As measured, GaSe (phase not stated) has a formation enthalpy of -38 kcal/mol, or -0.824 eV/atom (298 K). We ran optB86b-vdW on gamma-GaSe and found that its ΔE$_{f}$ is -0.56 eV atom⁻¹.
When CuNbO3 (R3c) is calculated with DFT (r2SCAN), the ΔE$_{f}$ is -2.10 eV atom⁻¹.
We ran DFT (r2SCAN) on MgB$_{12}$C$_{2}$ (No. 6) and found that its ΔE$_{f}$ is -0.17 eV atom⁻¹.
When CdRbCs$_{2}$I$_{4}$Cl (No. 140) is calculated with r2SCAN+rVV10, the ΔE$_{f}$ is -1.52 eV atom⁻¹.
When α-KTe is calculated with DFT (r2SCAN), the ΔE$_{f}$ is -1.02 eV atom⁻¹.
When CuZrGe (No. 62) is calculated with DFT (r2SCAN), the ΔE$_{f}$ is -0.64 eV atom⁻¹.
Experimentally, LiBO2 (P21/c) has a formation enthalpy of -1032.2 kJ/mol (298.15 K). We ran DFT (r2SCAN) on LiBO$_{2}$ (No. 29) and found that its ΔE$_{f}$ is -2.56 eV atom⁻¹.
When Pa$_{3}$NaO$_{8}$ (No. 139) is calculated with r2SCAN+rVV10, the ΔE$_{f}$ is -3.75 eV atom⁻¹.
We ran r2SCAN+U on SnNiF$_{6}$ (No. 148) and found that its ΔE$_{f}$ is -2.59 eV atom⁻¹.
When BeF2 (phase not stated) is measured, the formation enthalpy is -1026.8 kJ/mol, or -3.5474 eV/atom (298 K). We ran r2SCAN+rVV10 on BeF$_{2}$ (No. 92) and found that its ΔE$_{f}$ is -3.52 eV atom⁻¹.
Measurements on CaF2 (Fm-3m) find a formation enthalpy of -4.2425 eV/atom (298 K). We ran r2SCAN+rVV10 on fluorite CaF$_{2}$ and found that its ΔE$_{f}$ is -4.29 eV atom⁻¹.
Measurements on Na3PO4 (P-421c) find a formation enthalpy of -452.4 kcal/mol. When α-Na$_{3}$PO$_{4}$ (No. 114) (without spin polarization) is calculated with DFT (r2SCAN), the ΔE$_{f}$ is -2.37 eV atom⁻¹.